First-principles data

Calculations on Sc3Al2N5 [I4/mmm, tetragonal] (under +3.38% shear between [110] and [001]) with GGA-PBEsol yield an E_strain of 6.913 meV/atom and a shear stress component of 6.422 GPa.